DFT results

crystal & symmetry & theory & density of states at the Fermi energy including spin-orbit interaction [per eV per atom] \\
\hline
TlH2TeBr8 & P-1 & r²SCAN+rVV10 & 0.34 \\